{"formula": "InRhZrMg", "sg": "F-43m, No. 216", "xc": "GGA-PBEsol", "bulk elastic modulus [GPa]": 127}
{"formula": "InAu2Sb", "sg": "P4/mmm, No. 123", "xc": "SevenNet-l3i5 (machine-learned potential)", "bulk elastic modulus [GPa]": 74}
{"formula": "Au2Ru3Sc6", "sg": "Immm, No. 71", "xc": "PET-OMat-S (machine-learned potential)", "bulk elastic modulus [GPa]": 108}
{"formula": "CdHg3S4", "sg": "P-43m", "xc": "GGA-PBEsol", "bulk elastic modulus [GPa]": 61}
{"formula": "MgSr2Se3", "sg": "P-3m1, No. 164", "case": "constrained to the Sr2MgS3 lattice", "xc": "HSE06", "bulk elastic modulus [GPa]": 82}
{"formula": "AuSrAs", "sg": "P6_3/mmc, No. 194", "case": "constrained to the SrAuP lattice", "xc": "GGA-PBEsol", "bulk elastic modulus [GPa]": 91}
{"formula": "NbNi2Al", "sg": "P4/mmm", "xc": "GGA-PBEsol", "bulk elastic modulus [GPa]": 194}
{"formula": "VSc4P5", "sg": "Immm, No. 71", "xc": "SevenNet-l3i5 (machine-learned potential)", "bulk elastic modulus [GPa]": 96}
{"formula": "Ag4SrGe3", "sg": "P4/mmm, No. 123", "xc": "MACE-MPA-0 (machine-learned potential)", "bulk elastic modulus [GPa]": 61}
{"formula": "AlAg7", "sg": "Pmmm, No. 47", "xc": "GGA-PBEsol", "bulk elastic modulus [GPa]": 118}
{"formula": "HfBaAs2O8", "sg": "P-3m1, No. 164", "xc": "r²SCAN", "bulk elastic modulus [GPa]": 67}
{"formula": "SnPtS4", "sg": "P3m1", "xc": "PET-OMAD-S+D3(BJ) (machine-learned potential)", "remark": "doubtful: it relaxed to a cell whose proportions differ from the given one's by over 8%", "bulk elastic modulus [GPa]": 61}
{"formula": "Co3PdPt2", "sg": "P3m1, No. 156", "xc": "SevenNet-l3i5 (machine-learned potential)", "bulk elastic modulus [GPa]": 195}
{"formula": "CsGeO6I", "sg": "P312, No. 149", "xc": "GGA-PBEsol", "bulk elastic modulus [GPa]": 58}
{"formula": "Fe5CuSe8", "sg": "F-43m, No. 216", "xc": "PET-OMat-S (machine-learned potential)", "bulk elastic modulus [GPa]": 62}
{"formula": "GaHgLa", "sg": "P6_3/mmc, No. 194", "xc": "PET-OMat-S (machine-learned potential)", "bulk elastic modulus [GPa]": 55}
{"formula": "InAg4Ba2Si3", "sg": "P-4m2, No. 115", "xc": "GGA-PBEsol", "bulk elastic modulus [GPa]": 70}
{"formula": "Nb2TaVGe2", "sg": "Immm", "case": "on the lattice of Zr2TaVGe2", "xc": "MACE-MPA-0 (machine-learned potential)", "bulk elastic modulus [GPa]": 103}
{"formula": "molybdenum monocarbide", "sg": "F-43m, No. 216", "xc": "GGA-PBEsol", "bulk elastic modulus [GPa]": 252}
{"formula": "BaSiS3", "sg": "C2/m, No. 12", "xc": "PET-OMat-S (machine-learned potential)", "bulk elastic modulus [GPa]": 28}
{"formula": "CsCl-type BiTh", "xc": "PET-MAD-S 1.6 (machine-learned potential)", "bulk elastic modulus [GPa]": 67}
{"formula": "Al4As3Sb", "sg": "R3m, No. 160", "xc": "PET-MAD-S 1.6 (machine-learned potential)", "bulk elastic modulus [GPa]": 63}
{"formula": "AgPS", "sg": "Pnma, No. 62", "xc": "PET-OMat-S (machine-learned potential)", "bulk elastic modulus [GPa]": 52}
{"formula": "SnCuNi2", "sg": "P4/mmm, No. 123", "case": "constrained to the Pd2CuSn lattice", "xc": "r²SCAN", "bulk elastic modulus [GPa]": 62}
{"formula": "Nb6WPd", "sg": "I4/mmm", "xc": "HSE06", "bulk elastic modulus [GPa]": 206}
{"formula": "ZnBaNaSb", "sg": "F-43m, No. 216", "case": "constrained to the NaBaHgSb lattice", "xc": "r²SCAN", "bulk elastic modulus [GPa]": 23}
{"formula": "SrPd3Ge", "sg": "Imma", "xc": "GGA-PBEsol", "bulk elastic modulus [GPa]": 87}
{"formula": "Ru7Zr", "sg": "Fm-3m, No. 225", "xc": "PET-OMat-S (machine-learned potential)", "bulk elastic modulus [GPa]": 262}
{"formula": "V4AuAlB2", "sg": "P-6m2", "case": "on the lattice of V4AuAlC2", "xc": "GGA-PBEsol", "bulk elastic modulus [GPa]": 215}
{"formula": "Cd3SbBr3", "sg": "Pm, No. 6", "xc": "BLYP", "bulk elastic modulus [GPa]": 12}
{"formula": "Ga2PtNiZr8", "sg": "P422, No. 89", "xc": "MACE-MPA-0 (machine-learned potential)", "bulk elastic modulus [GPa]": 111}
{"formula": "TiNbCo4", "sg": "F-43m", "xc": "MACE-MPA-0 (machine-learned potential)", "bulk elastic modulus [GPa]": 203}